formula & space group & method & result \\
\hline
Y3CoAl3Ge2 & P-62m & DFT-r2SCAN & electrons per atom (filled shells, Ge 4s) 1.3; band centre from the Fermi level (filled shells, Ge 4s) -9.15 eV; electrons per atom (filled shells, Ge 4p) 3.1; band centre from the Fermi level (filled shells, Ge 4p) -2.97 eV \\
V₅WMn₆ & Cmmm, #65 & DFT-r2SCAN & electrons per atom (filled shells, V 3d) 3.9; band centre from the Fermi level (filled shells, V 3d) -1.98 eV; electrons per atom (filled shells, W 5d) 5.1; band centre from the Fermi level (filled shells, W 5d) -2.97 eV; electrons per atom (filled shells, Mn 3d) 5.8; band centre from the Fermi level (filled shells, Mn 3d) -2.52 eV \\
Sc₂HfRh & Cmcm, #63 & DFT-r2SCAN & electrons per atom (filled shells, Sc 3d) 1.8; band centre from the Fermi level (filled shells, Sc 3d) -1.60 eV; electrons per atom (filled shells, Hf 5d) 3.0; band centre from the Fermi level (filled shells, Hf 5d) -1.67 eV; electrons per atom (filled shells, Rh 4d) 8.4; band centre from the Fermi level (filled shells, Rh 4d) -3.12 eV \\
TlBrF & Pm, #6 & r²SCAN+rVV10 & electrons per atom (filled shells, F 2p) 5.6; band centre from the valence band top (filled shells, F 2p) -3.08 eV \\